Computed values

compound, space group, system, functional, remark, result
a-InGaZnO (In:Ga:Zn = 4:2:3), -, "O atom (bonded to 4 In; 3.86 Å from the defect) at an O vacancy (charge +2; the missing O was bonded to 1 In, 1 Ga and 2 Zn; nearest metals Zn at 2.1 Å, In at 2.5 Å, Ga at 2.6 Å, Zn at 2.7 Å and Zn at 3.5 Å)", DFT-r2SCAN, "not checked against measurements; a learned potential made the glass; includes a lasting rearrangement of the glass; without the cell's charged background, about 0.2 eV higher per unit of positive charge; with the core hole its sign may differ", "ΔEB(O 1s, initial state) with respect to the pristine-film O average -0.46 eV; initial-state chemical shift of the O 1s XPS binding energy from the same atom's defect-free value 0.00 eV"
amorphous SiO2 with 4.1 OH/nm², -, "reaction [CH3O3S]* + MoCl5 → Cl* + [CH3O3S]MoCl4 at a full inhibitor layer of methanesulfonic acid (bound by MeSO3H + OH* → CH3SO3* + H2O; 3.4 per nm²), slab cell with a surface area of 1.45 nm²", HSE06-D3(BJ)//r²SCAN+rVV10, not checked against measurements; one patch of a glass that a learned potential made; the slab has a lower form, "adsorbed-product state energy with respect to the isolated reactants -0.49 eV; ΔE, separated reactants → separated products 0.44 eV"
the reaction Ti(HI)NI3* → TiNI3* + HI* on N/Ti-terminated TiN(100), -, -, r²SCAN+rVV10//rev-vdW-DF2, this method puts whole depositions too far uphill, energy of reaction with all species adsorbed separately -0.13 eV
amorphous carbon hydrogenated to 36 at.% H (model composition C96H54), -, "reaction C=C + HF → C(F)-CH of one molecule with one C=C bond, at one 1.37 Å bond picked for a low product, with the attacked C bonded to 1 H and 2 C, and the double bond's other C to 3 C at angles of 108° and 127° to the bond", transition-state theory on r²SCAN+rVV10, not checked against measurements; the glass is a bond-switching model; may be several orders of magnitude too high; no tunnelling or back reaction, "log10 of the first-order rate constant in s⁻¹ at 25 °C for a molecule adjacent to the bond -27.5; log10 per-bond rate (s⁻¹, equilibrated with 1 bar of gas, 25 °C) -27.8"
Si–Br cleavage reaction of SiH3-Br with HF2⁻ in water, -, "plus 3 explicit H2O, etchant conc. 1 M, proceeding associatively", r²SCAN-D4/SMD//B3LYP-D4, "this method missed its lab check; no saddle was found, so a constrained structure stands in for it; in ωB97M-V/SMD it lies below a neighboring minimum, so is no barrier from that side", "ΔG‡(TS1) vs. separated reactants (Si–F formation, 25 °C) 24.0 kJ mol⁻¹"
reaction of Nb(CH3O)5 with SiH4 to form Nb(CH3O)4(SiH3) and CH3OH in the gas phase, -, -, transition-state theory with Eckart tunneling on ωB97M-V//ωB97X-D3(BJ), not checked against measurements, common logarithm of the high-pressure limiting rate coefficient in cm³ molecule⁻¹ s⁻¹ at 100 °C -32.2; common logarithm of the high-pressure limiting rate coefficient in cm³ molecule⁻¹ s⁻¹ at 200 °C -28.2; common logarithm of the high-pressure limiting rate coefficient in cm³ molecule⁻¹ s⁻¹ at 300 °C -25.6; common logarithm of the high-pressure limiting rate coefficient in cm³ molecule⁻¹ s⁻¹ at 400 °C -23.7
clean amorphous InGaZnO4 surface, -, "surface In atom (bonded to 4 O, and to Cl of the adsorbate; 1.1 Å below the adsorbate-free surface's top heavy atom) beside intact adsorbed ZnCl2, surface coverage 0.86 nm⁻²", r²SCAN+rVV10, "one small patch, and a learned potential made the glass", shortest In–O bond length 1.97 Å; largest bond length d(In–O) 2.37 Å; In–Cl bond length to the adsorbate 2.61 Å
gas-phase EI fragmentation CFClI2 + e⁻ → [CClI2]⁺ + F + 2e⁻, -, -, ωB97M-V//ωB97X-D3(BJ), -, thermodynamic energy threshold E_thr at 0 K 12.01 eV
Ga-Zn-O in the amorphous phase (Ga:Zn at. ratio 2:1), -, "O atom (bonded to 2 Ga and 1 Zn at 1.79 to 2.08 Å), defect-free quenched configuration #1", HSE06 on r²SCAN geometries, "such values missed their lab check; a learned potential made the glass; the sign means little, as η is near 1", ¹⁷O QCC (C_Q) -3.98 MHz
gas-phase reaction Si(CH3)3(NHSi(CH3)3) + Si(OH)(CH3)(OSiH3)2 → Si(CH3)(OSiH3)2(OSi(CH3)3) + Si(CH3)3(NH2), -, second reactant: a molecular model of a silanol beside a methyl; surface modeled: a low-k organosilicate, transition-state theory with Eckart tunneling on PBE0-D3(BJ)//ωB97X-D3(BJ), not checked against measurements, common logarithm of the high-pressure limiting rate coefficient in cm³ molecule⁻¹ s⁻¹ at 100 °C -26.6; common logarithm of the high-pressure limiting rate coefficient in cm³ molecule⁻¹ s⁻¹ at 200 °C -24.9; common logarithm of the high-pressure limiting rate coefficient in cm³ molecule⁻¹ s⁻¹ at 300 °C -23.7; common logarithm of the high-pressure limiting rate coefficient in cm³ molecule⁻¹ s⁻¹ at 400 °C -22.9
polar orthorhombic (Pca21) ZrO2 with Bi on 6.25% of the cation sites and compensating vacancies on 1.56% of the O sites, -, "stress-free, one quasi-random Zr30Bi2O63 cell", DFT (LDA), -, "mean static k value at fixed strain 25.6; static relative permittivity εr along the long axis a at constant strain 22.2; static relative permittivity εr along the b axis at constant strain 27.0; polar-axis (c) static dielectric constant, strain-clamped 27.5"
HZO, "Pc, monoclinic", "N–vacancy complex (N_O–Vac_O), polar orthorhombic phase, Hf and Zr in alternate (001) planes, charge 0, spin 1/2, on the O site with 1 Hf and 2 Zr at a mean 2.11 Å and the O site with 2 Hf and 2 Zr at a mean 2.19 Å, about C1 symmetry, nucleus: O with 2 Zr at 2.14 to 2.16 Å and 2 Hf at 2.14 to 2.28 Å, 2.16 Å from the atom with the most spin", DD-PBE0 on HSE06 geometries, -, isotropic hyperfine interaction with the oxygen-17 nucleus -14.9 MHz; electron–nuclear dipolar coupling constant T for ¹⁷O (A∥ = A_iso + 2T) -2.12 MHz; CQ(¹⁷O) -1.18 MHz; net unpaired spin inside the atomic Voronoi polyhedron 0.015 electrons
C-doped Σ7 (0001) twist grain boundary in hcp Ru, -, 1 solute atom per 1.33 nm², DFT-r2SCAN, not checked against measurements, "surface segregation energy from an interstitial site in bulk Ru, solute at its most stable site on either fracture surface (negative if bound) -1.71 eV"
SiIOH* dissociation to SiOH* + I* over the hexagonal MoSi2(10-11) surface with Si termination, -, -, harmonic transition-state theory on r²SCAN+rVV10//rev-vdW-DF2, "the same calculation in rev-vdW-DF2 missed its lab check on barriers; the saddle has no imaginary mode on a rigid slab; the barrier may be too low, as DFT didn't follow the whole path", log10 of the forward rate constant in s⁻¹ at 200 °C 9.9; log10 of the forward rate constant in s⁻¹ at 300 °C 10.6; log10 of the forward rate constant in s⁻¹ at 400 °C 11.1
reaction Mo(N(CH3)2)3* → Mo(N(CH3)2)2* + N(CH3)2* on Mo(110), -, -, r²SCAN+rVV10//rev-vdW-DF2, this method puts whole depositions too far uphill, energy of reaction with all species adsorbed separately -0.87 eV
monoclinic hafnia, "P2_1/c, monoclinic", "N–N complex (N_O–N_O), charge -1, spin 1/2, on the O site with 4 Hf at a mean 2.20 Å and the O site with 4 Hf at a mean 2.20 Å, about Ci symmetry, nucleus: N with 4 Hf at 2.11 to 2.25 Å, part of the defect and with the most spin, mean of 2 alike", DD-PBE0 on HSE06 geometries, this charge is never the stable one, ¹⁴N isotropic hyperfine coupling constant 18.1 MHz; dipolar hyperfine coupling T of ¹⁴N (A∥ = A_iso + 2T) 20.4 MHz; CQ(¹⁴N) 3.67 MHz; net unpaired spin inside the atomic Voronoi polyhedron 0.424 electrons
Ti(C6H6)2 on Al-terminated Al3Ti(110), -, -, detailed balance with unit sticking on rev-vdW-DF2, this method missed its lab check on binding energies, log10 k_des(200 °C) in s⁻¹ 9.3; log10 k_des(300 °C) in s⁻¹ 10.5; log10 k_des(400 °C) in s⁻¹ 11.4
Ga-Zn-O in the amorphous phase (Ga:Zn at. ratio 5:1), -, "Ga atom (bonded to 4 O at 1.77 to 1.88 Å) (the higher in coupling of 2 such), defect-free quenched configuration #2", LAK on r²SCAN geometries, such values missed their lab check; a learned potential made the glass, ⁷¹Ga C_Q -20.5 MHz
gas-phase dissociation Ta(NtBu)F → TaF + NtBu, -, -, PBE0-D3(BJ)//ωB97X-D3(BJ), not checked against measurements, bond dissociation energy (BDE) at 0 K 5.92 eV
"Lu–Pt pair (neutral atoms, isolated)", -, "lowest potential curve found, separated-atom asymptote set to zero", scalar-relativistic PBE0, not checked against measurements, energy relative to the separated atoms at R = 1 Å 276.0 eV
gas-phase DEA channel AsH2(CH=CH2) + e⁻ → AsH2⁻ + C2H3, -, -, CCSD(T)//ωB97X-D3(BJ), not checked against measurements, thermodynamic energy threshold E_thr at 0 K 1.78 eV
diamond (carbon), -, "substitutional O, charge -1, spin 1/2, about Cs symmetry, nucleus: C with 4 C at 1.53 to 1.55 Å, 2.32 Å from the atom with the most spin, mean of 2 alike", DFT-HSE06, -, isotropic ¹³C hyperfine coupling constant 40.1 MHz; b(¹³C) (where A∥ = a + 2b) 3.64 MHz; net unpaired spin inside the atomic Voronoi polyhedron 0.032 electrons; s contribution to the site's PAW-sphere spin magnetisation 0.006 electrons; l = 1 component of the spin population in the atom's PAW sphere 0.017 electrons
"S–Ba pair (neutral atoms, isolated)", -, "unrestricted formalism, lowest electronic state obtained", scalar-relativistic MP2, unlike r2SCAN's, net number of unpaired electrons at 1.3 Å 0.00
Ta2AlC, "P6_3/mmc, hexagonal", "H bound to the Al vacancy, H coordinated by 3 Ta, vacancy formation energy included, H referenced to H2 gas and removed Al to elemental Al", DFT-r2SCAN, not checked against measurements, solution energy without ZPE correction 2.04 eV; dissolution energy including zero-point vibrational energy 2.11 eV
Si(100)-(2×1) surface with every surface dimer terminated by one Cl per atom, -, "etch step Cl2(g) → Cl (held as an anion, near the surface but with no covalent bond to it) + Cl (on the site's own Si and its neighbour Ge), with the surface's Si-Ge (the named bond) parted (the first reaction of Cl2 near the Si-Ge dimer bond of (*Ge)2(*GeCl)SiCl; Ge in place of three of the site's Si neighbours), A = 1.18 nm² per surface cell", r²SCAN+rVV10, this method missed its lab check on barriers; another bond may react more easily, barrier height measured from the adsorbed state 0.60 eV; ETS relative to the separated reactants 0.39 eV; activation barrier in the reverse direction 0.57 eV; max_(i<j) (Ej − Ei) along the reaction path 0.60 eV
"cubic SiC (3C, F-43m) with 3.7% of the carbon atoms replaced by phosphorus (1.8×10²¹ cm⁻³)", -, "neutral dopants on a regular lattice, r2SCAN cell of the dopant-free crystal, SOC off", LAK on r²SCAN geometries, not checked against measurements, "rms electron–defect scattering matrix element of the dopant multiplied by supercell volume Ω, for q = 0.96 Å⁻¹ at 0.89 eV from the conduction band edge 52 eV Å³"
P dopant on the N sublattice at the (10-10)-plane 180° domain wall in wurtzite GaN, -, "zigzag inversion domain boundary (IDB*), charge state q = 0, one defect per 99 Å² of wall, planar wall motion", r²SCAN+rVV10, not checked against measurements, "energy barrier for the domain wall to step through the defect in the easier direction 3.533 eV; ΔE‡ of the domain-wall step through the defect, harder direction 3.602 eV; overall migration barrier of the domain wall past the defect in the easier direction 3.711 eV; overall migration barrier of the domain wall past the defect in the harder direction 3.729 eV; ΔE‡ for motion of the undefected domain wall, same area of wall 3.439 eV"
gas-phase reaction Cu(nacnac)2 → Cu(nacnac) + nacnac, -, "nacnac: N,N'-dimethyl-2,4-pentanediiminato", ωB97M(2)//PBE0-D3(BJ), not checked against measurements, bond dissociation enthalpy (BDE) at 298 K 233.9 kJ mol⁻¹
a-InGaZnO (In:Ga:Zn = 1:1:2), -, "O atom (of a hydroxyl; neighbours Ga at 1.95 Å (which has 4 O), Zn at 2.01 Å (4 O), In at 2.35 Å (5 O); H at 0.981 Å; 0.98 Å from the defect) at interstitial H (charge +1; as a hydroxyl; nearest metals Ga at 2.5 Å, Zn at 2.6 Å, Zn at 2.6 Å, Ga at 2.7 Å and In at 2.7 Å)", DFT-r2SCAN, "not checked against measurements; a learned potential made the glass; without the cell's charged background, about 0.2 eV higher per unit of positive charge; with the core hole its sign may differ", "ΔEB(O 1s, initial state) with respect to the pristine-film O average 1.04 eV; initial-state chemical shift of the O 1s XPS binding energy from the same atom's defect-free value 1.80 eV"
amorphous In-Ga-Zn oxide (In:Ga:Zn = 1:3:2), -, "Ga atom (neighbours O at 1.86, 1.86 and 1.87 Å; H at 1.60 Å; nearest metal Zn at 2.84 Å; 1.6 Å from the defect) at an O vacancy holding two H (charge +1; as one H on metal and a hydroxyl; the missing O was bonded to 2 Ga and 2 Zn; nearest metals Zn at 1.7 Å, Ga at 1.9 Å, Ga at 2.3 Å, Zn at 2.5 Å and Ga at 3.4 Å)", DFT-r2SCAN, not checked against measurements; a learned potential made the glass; it may ionize in a larger cell; this method's Ga and In couplings were 30 to 70% too small in two measured radicals; the isotropic part lacks core polarization; this form is never the stable one in HSE06, isotropic ⁶⁹Ga hyperfine interaction A_iso 491 MHz; ⁶⁹Ga principal HFCC (smallest in magnitude) 474 MHz; intermediate-magnitude ⁶⁹Ga A-tensor principal component 475 MHz; principal ⁶⁹Ga HFCC (largest in magnitude) 524 MHz
Pbca-phase Hf0.5Zr0.5O2:Mo (Mo on 12.5% of cation sites) with compensating cation vacancies on 6.25% of cation sites, -, "fully relaxed Zr14Hf12Mo4O64 supercell, one special quasi-random structure", DFT-PBEsol, not checked against measurements, shortest lattice parameter of the pseudocubic cell 4.980 Å; bpc (apc ≤ bpc ≤ cpc) 5.044 Å; longest pseudocubic axis 5.224 Å
SiHCH3 on Si-terminated CoSi2(111), -, -, rev-vdW-DF2, -, minimum adsorbate–surface Si–Co distance 2.29 Å; minimum Si(ads)-Si(surf) bond distance 2.40 Å; length of the C–H bond in the adsorbed state 1.10 Å; length of the C–Si bond in the adsorbed state 1.88 Å; length of the Si–H bond in the adsorbed state 1.50 Å